DFT results

* bare Si(100), with buckled dimers (p(2×2)) versus methylated amorphous SiO2 (a model of SiOCH), with 2.8 Si-CH3 and 1.4 OH per nm², initial uptake of (tert-butyl)phosphine with no inhibitor, P_prec = 10 Pa: transition-state theory on optB88-vdW//r²SCAN+rVV10 (no better than guessing on published processes) (remark: r2SCAN+rVV10 missed its lab check on sticking probabilities; first steps on ideal surfaces, not a film's selectivity; one patch of a glass that a learned potential made; the limits are for a further step that takes 1 s or no time; the slab may have a lower form; this approach missed its lab check on selectivity; uptake on SiOCH may be too low; uptake on bare Si may be too low) lower bound on log10 of the uptake rate on bare silicon relative to SiOCH at 400 °C 18.3, lower bound on log10 of the uptake rate on bare silicon relative to SiOCH at 500 °C 15.1, lower bound on log10 of the uptake rate on bare silicon relative to SiOCH at 600 °C 13.5, log₁₀ of the bare Si to SiOCH uptake-rate ratio at 400 °C (upper limit) 20.4, log₁₀ of the bare Si to SiOCH uptake-rate ratio at 500 °C (upper limit) 18.4, log₁₀ of the bare Si to SiOCH uptake-rate ratio at 600 °C (upper limit) 16.9